First-principles data

We ran r²SCAN+SOC on BaAgAuSe2 (space group Cmme) and found that its energy of formation is -1.00 eV per atom.

We ran PBEsol on Mg3ZnSi2 (space group Pn-3m) and found that its bulk modulus is 60 GPa.